WC predicts that RbCrVCl₆ in P3̄1c (+1% biaxial strain in the (0001) plane) has a net magnetic moment of 0.67 μB/atom. r2SCANh gives Mg2BeCd3Te6 in P3m1 (-1.5% biaxial strain in the (0001) plane) a computed smallest direct gap of 2.101 eV.